Task: estimate the r2SCAN molecular dynamics result for the recoil ejection of In from the surface of bare InP(110) (kick 25° from the outward normal at a random open azimuth to the In atom, which has 3 In-P bonds to the surface and lies 0.64 Å below the highest atom, 1.47 nm² cell at 0 K, one trajectory after a recoil of 6.631 eV).
Answer: force pulling the In atom back toward the surface at 162.27 fs 0.83 eV/Å, force pulling the In atom back toward the surface at 199.83 fs 0.83 eV/Å and force pulling the In atom back toward the surface at 245.75 fs 0.32 eV/Å